{"compound": "Ca2Au3Zn4Sn", "space_group": "C222", "system": "Ni substituting for Au (8-fold site), 1 in 9", "method": "r2SCAN meta-GGA", "energy of substitution [eV]": 0.63}
{"compound": "Ag3SnSe3", "space_group": "R-3", "system": "Ge substituting for Sn, 1 in 4", "method": "r²SCAN+SOC", "remark": "doubtful: it includes the strain energy of another functional's geometry", "energy of substitution [eV]": 0.65}